Relaxed structures from a DFT study of SiH2I adsorbed on Ni/Si-terminated NiSi(111) precovered with 1.9 (EtCp) per nm²

They can include metastable forms and reference structures, such as a clean host or a free molecule. Learned potentials proposed many of the starting structures, and made any amorphous part.

A slab (C21H29INi56Si65), relaxed in rev-vdW-DF2 with the first 68 atoms held:
172
Lattice="12.7812 0 0 -2.3901 12.0786 0 0 0 27.5" pbc="T T F"
Si 12.391 1.375 6
Si 5.402 4.395 6
Si 11.195 7.415 6
Si 4.207 10.434 6
Ni 7.761 0.351 6.214
Ni 0.773 3.371 6.214
Ni 6.566 6.391 6.214
Ni -0.422 9.41 6.214
Si 2.795 2.331 6.349
Si 8.588 5.351 6.349
Si 1.6 8.37 6.349
Si 7.393 11.39 6.349
Si 8.068 2.721 6.425
Si 1.08 5.741 6.425
Si 6.873 8.76 6.425
Si -0.115 11.78 6.425
Ni 10.09 1.681 6.56
Ni 3.102 4.701 6.56
Ni 8.895 7.721 6.56
Ni 1.907 10.74 6.56
Si 5.46 0.657 6.774
Si 11.253 3.677 6.774
Si 4.265 6.697 6.774
Si 10.058 9.716 6.774
Ni 4.741 2.824 7.511
Ni 10.534 5.844 7.511
Ni 3.546 8.863 7.511
Ni 9.339 11.883 7.511
Ni 1.213 1.257 7.78
Ni 7.007 4.277 7.78
Ni 0.018 7.296 7.78
Ni 5.811 10.316 7.78
Si 7.483 0.404 8.517
Si 0.494 3.424 8.517
Si 6.288 6.443 8.517
Si -0.701 9.463 8.517
Ni 8.646 2.4 8.731
Ni 1.658 5.42 8.731
Ni 7.451 8.439 8.731
Ni 0.463 11.459 8.731
Si 10.668 1.36 8.866
Si 3.16 1.75 8.942
Si 3.68 4.379 8.866
Si 8.953 4.77 8.942
Si 9.473 7.399 8.866
Si 1.965 7.789 8.942
Si 2.485 10.419 8.866
Si 7.758 10.809 8.942
Ni 5.182 0.71 9.077
Ni 10.975 3.73 9.077
Ni 3.987 6.749 9.077
Ni 9.78 9.769 9.077
Si 6.345 2.706 9.291
Si -0.643 5.725 9.291
Si 5.15 8.745 9.291
Si -1.838 11.765 9.291
Ni -0.167 1.853 10.028
Ni 5.627 4.873 10.028
Ni -1.362 7.892 10.028
Ni 4.432 10.912 10.028
Ni 9.087 0.286 10.296
Ni 2.099 3.305 10.296
Ni 7.892 6.325 10.296
Ni 0.903 9.345 10.296
Si 8.368 2.453 11.033
Si 1.38 5.472 11.033
Si 7.173 8.492 11.033
Si 0.185 11.512 11.033
Ni 3.742 1.444 11.244
Ni 9.527 4.465 11.275
Ni 2.547 7.485 11.267
Ni 8.34 10.512 11.267
Si 5.742 0.38 11.419
Si 11.514 3.376 11.428
Si 4.565 6.4 11.424
Si 9.847 6.803 11.44
Si 10.328 9.42 11.422
Si 2.847 9.851 11.433
Si 11.037 0.766 11.453
Si 4.055 3.783 11.496
Ni 6.084 2.735 11.604
Ni -0.907 5.73 11.567
Ni 4.869 8.767 11.576
Ni -2.105 11.779 11.573
Si 1.476 1.711 11.732
Si 7.239 4.751 11.744
Si 0.262 7.752 11.733
Si 6.068 10.757 11.758
Ni 7.654 0.849 12.597
Ni 0.645 3.894 12.591
Ni 6.491 6.927 12.569
Ni -0.557 9.942 12.599
Ni 9.909 2.286 12.832
Ni 2.948 5.367 12.815
Ni 8.75 8.333 12.814
Ni 1.743 11.404 12.812
Si 3.412 1.396 13.642
Ni 10.398 6.364 13.635
Si 2.152 7.4 13.645
Ni 3.289 9.441 13.637
Ni 11.562 0.335 13.657
Ni 4.602 3.442 13.721
Si 9.166 4.341 13.672
Si 8.001 10.379 13.677
Ni 1.077 1.679 13.87
Ni 6.839 4.731 13.896
Ni -0.136 7.709 13.882
Ni 5.66 10.577 13.907
Si 6.839 2.528 14.015
Si 11.811 2.647 14.039
Si -0.231 5.5 14.021
Si 4.875 5.83 14.026
Si 5.233 8.339 13.97
Si 10.612 8.688 14.047
Si -1.44 11.555 14.021
Si 3.669 11.721 14.017
Si 9.309 0.545 14.247
Si 2.337 3.662 14.212
Si 8.166 6.608 14.231
Si 1.09 9.723 14.23
C 7.13 1.65 15.715
C 0.136 4.651 15.732
C -1.092 10.71 15.742
C 6.18 0.426 15.802
C 12.001 3.402 15.829
C 10.787 9.451 15.839
C 1.578 4.105 15.946
C 8.545 1.053 15.967
C 0.352 10.174 15.966
H 5.181 0.683 16.189
H 11.023 3.622 16.282
H 9.801 9.659 16.28
H 3.04 1.5 16.455
H 9.216 1.765 16.476
H 6.898 2.38 16.513
H 2.231 4.82 16.472
H -0.113 5.371 16.533
Si 7.733 6.886 16.52
H 0.999 10.899 16.487
H -1.348 11.432 16.538
C 0.067 2.409 16.571
H 2.079 7.977 16.623
C -1.148 8.47 16.598
C 4.565 11.529 16.637
C 1.366 2.793 16.663
C 0.144 8.869 16.698
H 7.693 10.793 16.796
C 5.867 11.881 16.761
H 6.286 6.904 16.9
H 12.453 1.465 16.954
H 11.244 7.524 16.983
H 4.121 10.622 17.05
H 8.398 8.069 17.152
C 2.491 2.014 17.273
H 4.017 3.574 17.399
C 1.271 8.146 17.365
C 6.94 11.171 17.519
H 0.928 7.152 17.695
I 8.695 4.936 17.767
H 5.94 9.257 17.814
H 2.075 1.215 17.909
C 3.498 2.861 18.058
H 7.486 11.919 18.126
H 2.216 9.912 18.256
C 6.443 10.035 18.408
H 4.264 2.22 18.519
C 1.855 8.917 18.558
H 3.003 3.431 18.859
H 7.276 9.56 18.943
H 2.704 8.372 18.994
H 5.724 10.408 19.153
H 1.096 9.059 19.341

A slab (C21H29INi56Si65), relaxed in rev-vdW-DF2 with the first 68 atoms held:
172
Lattice="12.7812 0 0 -2.3901 12.0786 0 0 0 27.5" pbc="T T F"
Si 12.391 1.375 6
Si 5.402 4.395 6
Si 11.195 7.415 6
Si 4.207 10.434 6
Ni 7.761 0.351 6.214
Ni 0.773 3.371 6.214
Ni 6.566 6.391 6.214
Ni -0.422 9.41 6.214
Si 2.795 2.331 6.349
Si 8.588 5.351 6.349
Si 1.6 8.37 6.349
Si 7.393 11.39 6.349
Si 8.068 2.721 6.425
Si 1.08 5.741 6.425
Si 6.873 8.76 6.425
Si -0.115 11.78 6.425
Ni 10.09 1.681 6.56
Ni 3.102 4.701 6.56
Ni 8.895 7.721 6.56
Ni 1.907 10.74 6.56
Si 5.46 0.657 6.774
Si 11.253 3.677 6.774
Si 4.265 6.697 6.774
Si 10.058 9.716 6.774
Ni 4.741 2.824 7.511
Ni 10.534 5.844 7.511
Ni 3.546 8.863 7.511
Ni 9.339 11.883 7.511
Ni 1.213 1.257 7.78
Ni 7.007 4.277 7.78
Ni 0.018 7.296 7.78
Ni 5.811 10.316 7.78
Si 7.483 0.404 8.517
Si 0.494 3.424 8.517
Si 6.288 6.443 8.517
Si -0.701 9.463 8.517
Ni 8.646 2.4 8.731
Ni 1.658 5.42 8.731
Ni 7.451 8.439 8.731
Ni 0.463 11.459 8.731
Si 10.668 1.36 8.866
Si 3.16 1.75 8.942
Si 3.68 4.379 8.866
Si 8.953 4.77 8.942
Si 9.473 7.399 8.866
Si 1.965 7.789 8.942
Si 2.485 10.419 8.866
Si 7.758 10.809 8.942
Ni 5.182 0.71 9.077
Ni 10.975 3.73 9.077
Ni 3.987 6.749 9.077
Ni 9.78 9.769 9.077
Si 6.345 2.706 9.291
Si -0.643 5.725 9.291
Si 5.15 8.745 9.291
Si -1.838 11.765 9.291
Ni -0.167 1.853 10.028
Ni 5.627 4.873 10.028
Ni -1.362 7.892 10.028
Ni 4.432 10.912 10.028
Ni 9.087 0.286 10.296
Ni 2.099 3.305 10.296
Ni 7.892 6.325 10.296
Ni 0.903 9.345 10.296
Si 8.368 2.453 11.033
Si 1.38 5.472 11.033
Si 7.173 8.492 11.033
Si 0.185 11.512 11.033
Ni 3.742 1.443 11.244
Ni 9.526 4.465 11.275
Ni 2.547 7.485 11.267
Ni 8.34 10.512 11.267
Si 5.742 0.38 11.419
Si 11.514 3.376 11.428
Si 4.565 6.4 11.424
Si 9.847 6.803 11.44
Si 10.327 9.42 11.422
Si 2.847 9.851 11.434
Si 11.037 0.766 11.453
Si 4.056 3.783 11.496
Ni 6.084 2.735 11.604
Ni -0.907 5.73 11.567
Ni 4.869 8.767 11.576
Ni -2.105 11.779 11.573
Si 1.476 1.711 11.732
Si 7.239 4.751 11.744
Si 0.262 7.752 11.733
Si 6.068 10.757 11.758
Ni 7.654 0.848 12.597
Ni 0.645 3.894 12.591
Ni 6.492 6.926 12.569
Ni -0.557 9.942 12.599
Ni 9.909 2.286 12.832
Ni 2.948 5.367 12.815
Ni 8.75 8.333 12.814
Ni 1.743 11.403 12.812
Si 3.412 1.396 13.642
Ni 10.398 6.364 13.635
Si 2.152 7.399 13.645
Ni 3.288 9.44 13.637
Ni 11.562 0.335 13.657
Ni 4.602 3.441 13.721
Si 9.166 4.341 13.672
Si 8.001 10.378 13.676
Ni 1.077 1.679 13.87
Ni 6.839 4.731 13.896
Ni -0.137 7.708 13.881
Ni 5.66 10.576 13.907
Si 6.841 2.528 14.015
Si 11.811 2.647 14.039
Si -0.231 5.499 14.022
Si 4.875 5.829 14.026
Si 5.232 8.339 13.97
Si 10.612 8.688 14.048
Si -1.44 11.555 14.02
Si 3.669 11.721 14.016
Si 9.309 0.544 14.248
Si 2.337 3.662 14.211
Si 8.166 6.608 14.231
Si 1.089 9.721 14.231
C 7.13 1.649 15.715
C 0.138 4.65 15.732
C -1.093 10.711 15.741
C 6.179 0.427 15.8
C 12.003 3.401 15.83
C 10.785 9.453 15.84
C 1.58 4.105 15.945
C 8.544 1.05 15.967
C 0.35 10.174 15.967
H 5.18 0.685 16.187
H 11.025 3.62 16.285
H 9.798 9.662 16.278
H 3.024 1.475 16.451
H 9.216 1.761 16.478
H 6.899 2.38 16.514
H 2.232 4.819 16.472
H -0.111 5.37 16.534
Si 7.734 6.885 16.521
H 0.997 10.9 16.486
H -1.349 11.434 16.538
C 0.07 2.408 16.57
H 2.075 7.977 16.631
C -1.151 8.473 16.602
C 4.562 11.528 16.636
C 1.368 2.792 16.662
C 0.141 8.871 16.702
H 7.69 10.789 16.797
C 5.864 11.878 16.76
H 6.288 6.901 16.901
H 12.457 1.463 16.954
H 11.239 7.528 16.989
H 4.117 10.621 17.048
H 8.4 8.067 17.153
C 2.496 2.011 17.268
H 4.042 3.553 17.34
C 1.266 8.149 17.371
C 6.935 11.166 17.519
H 0.922 7.155 17.703
I 8.696 4.934 17.766
H 5.933 9.251 17.806
H 2.08 1.228 17.925
C 3.525 2.859 18.021
H 7.48 11.912 18.13
H 2.211 9.916 18.259
C 6.435 10.027 18.403
H 4.291 2.218 18.481
C 1.85 8.922 18.562
H 3.052 3.451 18.819
H 7.266 9.55 18.94
H 2.698 8.378 19.001
H 5.714 10.399 19.148
H 1.091 9.066 19.345

A slab (C21H29INi56Si65), relaxed in rev-vdW-DF2 with the first 68 atoms held:
172
Lattice="12.7812 0 0 -2.3901 12.0786 0 0 0 27.5" pbc="T T F"
Si 12.391 1.375 6
Si 5.402 4.395 6
Si 11.195 7.415 6
Si 4.207 10.434 6
Ni 7.761 0.351 6.214
Ni 0.773 3.371 6.214
Ni 6.566 6.391 6.214
Ni -0.422 9.41 6.214
Si 2.795 2.331 6.349
Si 8.588 5.351 6.349
Si 1.6 8.37 6.349
Si 7.393 11.39 6.349
Si 8.068 2.721 6.425
Si 1.08 5.741 6.425
Si 6.873 8.76 6.425
Si -0.115 11.78 6.425
Ni 10.09 1.681 6.56
Ni 3.102 4.701 6.56
Ni 8.895 7.721 6.56
Ni 1.907 10.74 6.56
Si 5.46 0.657 6.774
Si 11.253 3.677 6.774
Si 4.265 6.697 6.774
Si 10.058 9.716 6.774
Ni 4.741 2.824 7.511
Ni 10.534 5.844 7.511
Ni 3.546 8.863 7.511
Ni 9.339 11.883 7.511
Ni 1.213 1.257 7.78
Ni 7.007 4.277 7.78
Ni 0.018 7.296 7.78
Ni 5.811 10.316 7.78
Si 7.483 0.404 8.517
Si 0.494 3.424 8.517
Si 6.288 6.443 8.517
Si -0.701 9.463 8.517
Ni 8.646 2.4 8.731
Ni 1.658 5.42 8.731
Ni 7.451 8.439 8.731
Ni 0.463 11.459 8.731
Si 10.668 1.36 8.866
Si 3.16 1.75 8.942
Si 3.68 4.379 8.866
Si 8.953 4.77 8.942
Si 9.473 7.399 8.866
Si 1.965 7.789 8.942
Si 2.485 10.419 8.866
Si 7.758 10.809 8.942
Ni 5.182 0.71 9.077
Ni 10.975 3.73 9.077
Ni 3.987 6.749 9.077
Ni 9.78 9.769 9.077
Si 6.345 2.706 9.291
Si -0.643 5.725 9.291
Si 5.15 8.745 9.291
Si -1.838 11.765 9.291
Ni -0.167 1.853 10.028
Ni 5.627 4.873 10.028
Ni -1.362 7.892 10.028
Ni 4.432 10.912 10.028
Ni 9.087 0.286 10.296
Ni 2.099 3.305 10.296
Ni 7.892 6.325 10.296
Ni 0.903 9.345 10.296
Si 8.368 2.453 11.033
Si 1.38 5.472 11.033
Si 7.173 8.492 11.033
Si 0.185 11.512 11.033
Ni 3.747 1.447 11.249
Ni 9.519 4.463 11.255
Ni 2.552 7.486 11.264
Ni 8.335 10.516 11.269
Si 5.745 0.376 11.413
Si 11.039 0.773 11.447
Si 11.526 3.392 11.411
Si 4.578 6.412 11.407
Si 9.846 6.811 11.437
Si 10.34 9.436 11.41
Si 2.847 9.851 11.429
Si 4.056 3.786 11.47
Ni 6.08 2.727 11.582
Ni -0.906 5.739 11.569
Ni 4.867 8.764 11.57
Ni -2.102 11.788 11.576
Si 1.481 1.713 11.727
Si 0.268 7.757 11.728
Si 7.231 4.76 11.835
Si 6.06 10.76 11.783
Ni 7.652 0.867 12.605
Ni 0.652 3.901 12.592
Ni 6.513 6.928 12.609
Ni -0.553 9.953 12.606
Ni 9.929 2.321 12.808
Ni 2.944 5.356 12.81
Ni 8.765 8.386 12.805
Ni 1.741 11.4 12.81
Si 3.418 1.391 13.649
Si 9.231 4.386 13.624
Ni 10.439 6.397 13.64
Si 2.158 7.405 13.641
Ni 3.295 9.447 13.63
Ni 11.574 0.366 13.657
Ni 4.6 3.437 13.694
Si 8.009 10.424 13.671
Ni 1.081 1.685 13.863
Si 4.856 5.843 13.945
Ni -0.125 7.724 13.875
Si 6.777 2.519 14.008
Si 11.825 2.672 14.041
Si -0.192 5.519 14.018
Si 5.251 8.381 13.962
Ni 5.682 10.624 13.96
Si -1.442 11.564 14.029
Si 3.662 11.731 13.993
Ni 6.886 4.775 14.102
Si 10.634 8.718 14.057
Si 9.333 0.624 14.225
Si 2.336 3.65 14.216
Si 8.264 6.724 14.22
Si 1.092 9.729 14.241
C 7.124 1.641 15.72
C 0.152 4.674 15.732
C 6.222 0.378 15.789
C 12.007 3.433 15.835
H 6.768 4.592 15.766
C -1.095 10.729 15.753
C 8.567 1.103 15.945
C 10.783 9.47 15.855
C 1.588 4.116 15.95
C 0.349 10.189 15.977
Si 7.361 6.01 16.211
H 5.243 0.568 16.257
H 11.025 3.664 16.275
H 9.789 9.675 16.283
H 2.994 1.473 16.478
H 9.213 1.81 16.492
H 6.867 2.352 16.529
H 2.248 4.832 16.465
H -0.091 5.4 16.531
H 0.997 10.918 16.491
C 4.689 11.438 16.492
H -1.346 11.455 16.549
C 0.059 2.446 16.599
H 2.033 7.927 16.62
C -1.157 8.498 16.629
H 7.997 11.217 16.631
C 5.975 11.855 16.63
C 1.361 2.817 16.687
C 0.136 8.893 16.724
H 6.591 9.115 16.824
H 4.303 10.476 16.833
H 6.211 6.649 16.919
H 12.437 1.508 16.99
H 11.23 7.557 17.02
C 2.483 2.029 17.293
H 4.05 3.55 17.319
C 7.116 11.163 17.303
C 1.262 8.163 17.383
C 6.855 9.717 17.708
H 0.896 7.198 17.772
H 2.065 1.263 17.968
C 3.534 2.873 18.02
I 8.96 5.237 17.972
H 2.33 9.918 18.145
H 7.745 9.269 18.174
H 7.403 11.768 18.186
H 6.025 9.641 18.428
H 4.298 2.229 18.479
C 1.925 8.963 18.513
H 3.081 3.485 18.815
H 2.757 8.396 18.955
H 1.202 9.19 19.31
